Formula	Space group	Functional	Result
trigonal NaTb(SO$_{4}$)$_{2}$·H$_{2}$O	P3$_{1}$21	r2SCAN	mean Bader basin volume (Na) 8.6 Å³; mean Bader basin volume (Tb) 13.1 Å³; mean Bader basin volume (H) 2.2 Å³; mean Bader basin volume (S) 3.4 Å³; mean Bader basin volume (O) 15.2 Å³
trigonal Ba$_{6}$Pd$_{2}$Ag	P$\bar{3}$1m	r2SCAN	mean Bader basin volume (Ba) 45.3 Å³; mean Bader basin volume (Pd) 46.3 Å³; mean Bader basin volume (Ag) 58.9 Å³